Calculated properties

r²SCAN gives Mn_W in tungsten trioxide (Pm3̄m, cubic) (1 of 8 replaced) a ΔE_sub of 6.00 eV.
GGA-PBEsol predicts that Zr2Cu3AgSi4 (C222) (remark: doubtful: it relaxed to a cell whose proportions differ from the given one's by over 8%) has a formation enthalpy of -0.45 eV atom⁻¹.